Computed values

optB88-vdW//rev-vdW-DF2 gives BH$_3$* → BH$_2$* + H* on acac-precovered Ir(111) (1.9 acac/nm²) (1.61 nm² cell, acac: acetylacetonate) (remark: the same calculation in rev-vdW-DF2 missed its lab check on clean surfaces' barriers; any barrier to entering the layer is left out; the saddle is mainly another motion than the bond's breaking; further bonds break past the saddle) an energy of the activated complex relative to the reactant in the gas phase of -2.37 eV.
r2SCAN on r2SCAN+rVV10 geometries gives a C atom (in a molecule with no bond to the surface; bonded to 3 H and C; C-C 1.53 Å) of intact adsorbed 2,2,6,6-tetramethyl-3,5-heptanedione (enol) on α-cristobalite SiO$_2$(101) slab terminated by 2.4 Me3SiO and 2.4 OH groups per nm² of surface (coverage = 0.61/nm2) (remark: one of several forms of this termination) a ground-state QTAIM charge of C of -0.05 e, a final-state partial charge on C from Bader analysis, including the charge of the core hole of -1.13 e and a Bader electron gain ΔN of the adsorbate in response to core ionization (overestimates the transferred charge) of 0.05.
HSE06-D3(BJ)//r2SCAN+rVV10 gives the reaction O-GaEt2* + H2O → O-GaEt(OH)* + C2H6 (co-reactant's ligand exchange; following O-H* + GaEt3 → O-GaEt2* + C2H6; the grafted Ga is bonded to one O and one OH of the surface) on hydroxylated α-Al$_2$O$_3$(0001) (15.3 bridging OH nm⁻²) (cell area 1.37 nm²) a calculated initial band gap E$_g$ of the thin slab with its surface states of 4.78 eV, a highest occupied level of the slab relative to the vacuum level before the reaction of -5.70 eV, an energy of the slab's lowest unoccupied state relative to the vacuum level before reaction of -0.92 eV, a calculated E$_{gap}$ (thin slab, incl. surface states, TS) of 5.03 eV, a calculated HOMO–LUMO gap of the thin slab after reaction (including surface states, any gaseous by-product removed) of 5.60 eV and a slab HOMO energy vs. vacuum after reaction (any gas-phase product removed) of -6.48 eV.
DD-PBE0 on HSE06 geometries predicts that a pair made of S on the N site and Zr on the Al site (S$_\text{N}$–Zr$_\text{Al}$) in wurtzite aluminium nitride (space group P6$_3$mc, no. 186) (charge -1, spin 1/2, about C1 symmetry, nucleus: Al with 3 N at 1.85 to 1.87 Å and 1 S at 2.18 Å, 3.76 Å from the atom with the most spin) (remark: the ground state is unsure) has a ²⁷Al quadrupolar coupling constant of 8.43 MHz and a spin density integrated over the atom's Voronoi cell of 0.018 electrons.
DFT (r2SCAN) predicts that an O atom (bonded to 3 In and 1 Zn at 1.96 to 2.63 Å) in amorphous In-Ga-Zn oxide (In:Ga:Zn = 2:1:2) (defect-free, quenched sample 6) (remark: such values missed their lab check; a learned potential made the glass) has a ¹⁷O quadrupole coupling C_Q (eQV_zz/h) of 5.02 MHz and an asymmetry parameter η of the electric field gradient tensor of 0.40.
hybrid DFT (HSE06) predicts that Y on Hf's site next to Y on Hf's site in HfO2 (space group Pca21) (charge -1, spin 1/2, about C1 symmetry, nucleus: O with 3 Hf at 2.05 to 2.28 Å, 2.37 Å from the atom with the most spin) (remark: this charge is never the stable one; the electron may be partly the host's own) has a ¹⁷O principal hyperfine coupling constant (smallest in magnitude) of 4.50 MHz, a principal component of A(¹⁷O) with the second-largest magnitude of 5.28 MHz, a principal component of A(¹⁷O) with the largest absolute value of -120 MHz and an A$_{iso}$^core(¹⁷O) of 35.7 MHz.
harmonic transition-state theory on optB88-vdW//rev-vdW-DF2 gives the reaction Ru(EtCp)(dmpd)* → Ru(dmpd)* + (EtCp)* on Ru(0001) precovered with 1.3 dmpd per nm² (1.59 nm² cell, dmpd: 2,4-dimethylpentadienyl) (remark: the same calculation in rev-vdW-DF2 missed its lab check on clean surfaces' barriers; the path may rise further; a lower path may have been missed; only an estimate, as no saddle converged; may be too fast, as any rise to the separated fragments isn't counted) a log10 k$_{fwd}$ (s⁻¹) at 200 °C of -5.6, a log10 k$_{fwd}$ (s⁻¹) at 300 °C of -2.3, a log10 k$_{fwd}$ (s⁻¹) at 400 °C of 0.0 and a log₁₀ of the reaction probability per gas-surface collision at 300 °C, without blocking by the layer of -7.9.
PBEsol ΔSCF on r2SCAN+rVV10 geometries predicts that an N atom (bonded to 2 C and Si, and to Mo of the surface) of intact adsorbed SiH3(NEt2) on bare Mo(110) (coverage 0.89 per nm²) (remark: not checked against measurements; at best metastable, as a reacted form is lower) has a core-level N 1s binding-energy shift (relative to N bonded to 2 C and Si in gaseous SiH3(NEt2), after adding the adsorbate-free surface's work function) of -0.56 eV.